Simulation summary

formula, space group, case, functional, remark, result
In2Sr3P4, No. 58, "strontium monovacancy, 4g site at (0.29, 0.2, 0)", r2SCAN+rVV10 with HSE06 band edges, further charges may be stable, unpaired electron count at charge -1 1; unpaired electron count at charge -2 0.00
TaLi7O6, No. 146, "lithium monovacancy, Wyckoff site 9b, x = 0.02, y = 0.73, z = 0.56", r2SCAN with HSE06 band edges, further charges may be stable, unpaired electron count at charge 0 1; unpaired electron count at charge -1 0.00